Computed values

[HSE06] LaYO3 in No. 187: calculated minimum vertical band gap = 3.519 eV
[MS0] K2TaNbO6 in No. 44: calculated minimum vertical band gap = 2.530 eV
[HISS+SOC] HfPt3S8 in No. 164, +3% (0001) biaxial strain: calculated minimum vertical band gap = 1.999 eV
[evGW0@r²SCAN] Cd3SnS3Te in No. 160: calculated minimum vertical band gap = 2.527 eV